When Si: the Si(001) surface with 1 Al, 2 O and 1 H added, structure 74ff8f is calculated with PBEsol, the energy relative to the initial configuration is 0.86 eV.